Computed values

crystal & system & theory & remark & shortest distance from the molecule's Cl to the surface's Cu [Å] & shortest distance from the molecule's Mo to the surface's Cu [Å] & height of the precursor's Mo above the undisturbed layer's top heavy atom [Å] & net Bader charge of the adsorbed molecule [e] \\
\hline
pristine Cu(111) & MoCl5 adsorbed on a full inhibitor layer of ethanol (bound by EtOH → C2H5O* + ½ H2; 4.7 per nm²), less one molecule per cell,, cell footprint 1.48 nm² & r2SCAN+rVV10 & the inhibitors move aside, over an unknown barrier & 2.35 & 2.61 & -0.9 & -1.38 \\